* BiSr3Br3 [Pm-3m]: SG4 lowest optical phonon at the zone centre (negative if imaginary) 36.23 cm⁻¹, mean electronic relative permittivity 5.265, long-wavelength refractive index (mean over directions) 2.295, birefringence (extraordinary less ordinary index) 0.000